Calculated properties

Compound, Space group, Case, Method, Remark, Result
TaNbCN, R3m, +1% biaxial strain in the (0001) plane, PBEsol, -, "density of states within about 0.2 eV of the Fermi level 0.296 states/eV per atom; mean Fermi velocity 7.720 10⁵ m/s; energy relative to the unstrained cell 3.857 meV/atom; mean in-plane stress, positive in tension 5.812 GPa"
orthorhombic N₂TaTi, #44, -, PBE, -, density of states within about 0.2 eV of the Fermi level 0.683 states/eV per atom; mean Fermi velocity 2.412 10⁵ m/s
rhombohedral ordered Sn₀.₅Ge₀.₂₅Si₀.₂₅, #160, -, r2SCAN, -, density of states within about 0.2 eV of the Fermi level 0.144 states/eV per atom
α-La, -, -, revTPSS, -, density of states within about 0.2 eV of the Fermi level 1.555 states/eV per atom
orthorhombic AsCuF₄, #65, at p = 8 GPa, optB88-vdW, doubtful, density of states within about 0.2 eV of the Fermi level 0.499 states/eV per atom; spin polarisation near the Fermi level -60.45 %
TaMoS2Se2, P3m1, -, LDA, -, density of states within about 0.2 eV of the Fermi level 0.444 states/eV per atom
ReSnS2Se2, P3m1, -, PBEsol, -, density of states within about 0.2 eV of the Fermi level 0.512 states/eV per atom
Zr2CrB2, P4/mbm, +2% biaxial strain in the (001) plane, PBEsol, not the ground state, density of states within about 0.2 eV of the Fermi level 0.699 states/eV per atom; spin polarisation near the Fermi level -46.89 %; largest spin moment on one atom 1.038 μB